crystal  space group  functional  remark  ω_max(Γ) [cm^-1]
ordered PdIn0.5Ga0.5  P4/mmm  PBEsol  without LO-TO splitting  179
ScPdGa  P-6m2  MACE-MPA-0 (machine-learned potential)  without LO-TO splitting  210
CoAgAl2  I-4m2  EAM (force field)  doubtful: it relaxed to a cell whose proportions differ from the given one's by over 8%; without LO-TO splitting  294
La3Y2  R-3m  PET-OMAD-S (machine-learned potential)  without LO-TO splitting  85
Ba3SnN  P63/mmc  PBEsol  without LO-TO splitting  423
TiNb2Ru3  P-3m1  PBEsol  without LO-TO splitting  217
V11Pt  Immm  MEAM (force field)  without LO-TO splitting  261
Hf4VN4  I4/m  PBEsol  without LO-TO splitting  632